When F substituting for O (next to 2 Ge) in GeSiN2O (Cm) (1 in 6) is calculated with DFT (PBE), the highest spin moment of any atom is 0.099 Bohr magnetons.
We ran r2SCAN meta-GGA on an orthorhombic MgSiN2(010) slab (No. 33) (9.7 Å film) and found that its mean NN distance is 1.786 angstrom, its z_max − z_min of the slab's atomic positions is 8.422 angstrom and its smallest interatomic separation is 1.634 angstrom.
We ran AM05 on LaIrSi3 (I4mm) and found that its electronic density of states near the Fermi level (within about 0.4 eV) is 0.319 states/eV per atom.
When Si substituting for Al (site 2 of 2) in ScAlN2 (C2/m) (1 in 6) is calculated with PET-OMAD-S (machine-learned potential), the energy of substitution is 1.5 eV.
When an orthorhombic PdCdO2(110) slab (No. 53) (7.0 Å film) is calculated with HSEsol, the valence band maximum below the vacuum level is 6.3 eV.
When a hexagonal CaCsBr3(10-10) slab (No. 194) (20.0 Å film) is calculated with PBE0@PBE, the conduction band minimum below the vacuum level is 0.8 eV.
When a two-dimensional (2D) nanosheet of BiSb5Se9 is calculated with PBE+D3(BJ) (remark: doubtful: it includes the strain energy of another functional's geometry), the mixing enthalpy ΔH_mix with respect to Sb2Se3 and Bi2Se3 in the same 2D structure is -0.068 meV/atom.
We ran BLYP on an orthorhombic ordered Sn0.25Si0.75(100) slab (No. 31) (10.1 Å film, hydrogen-capped) and found that its valence band maximum below the vacuum level is 4.5 eV.
When CsRbMg2Cl6 (P-6m2) is calculated with DFT-LDA, the theoretical bandgap energy is 4.6 eV.
We ran DFT (PBEsol) on a (11-20) surface slab of ordered In0.5Ga0.5N (about 8 Å thick (on the ordered crystal's own axes), with Bi for the outermost In) and found that its valence band maximum below the vacuum level is 4.7 eV.
We ran DFT (PBE) on a neutral Ga self-interstitial in monoclinic AlGa2As2Sb (No. 8) (36-atom cell) and found that its maximum change in position of a host atom is 0.164 angstrom.
When a (0001) surface slab of SnMo3 (about 9 Å thick, with Ga for the outermost Sn) is calculated with DFT-LDA, the electronic density of states near the Fermi level (within about 0.2 eV) is 0.742 states/eV per atom.
We ran GW (G0W0 from PBE) on α-GeTe (R3m) (remark: doubtful: the k-points may have missed a band edge, or a crossing of bands) and found that its theoretical bandgap energy is 0.8 eV. When GeTe (R3m) is measured, the optical gap is 0.8 eV (crystalline, approximate absorption edge, probably Burstein-shifted above the true gap).
We ran DFT (PBEsol) on Zn replacing Ga (site 1 of 2) in trigonal GaIn2N3 (No. 156) (1 in 6) and found that its energy of substitution is 2.1 eV.
When the (0001) surface of hcp Cu (P63/mmc) (4.1 Å film) is calculated with r2SCAN meta-GGA, the E_surf is 1.5 J/m2. As measured, Cu (Fm-3m) has a mean surface energy of 1.65 J/m².
We ran DFT (PBE) on a sheet of W3SSe5 and found that its formation energy from the elements is -0.6 eV per atom.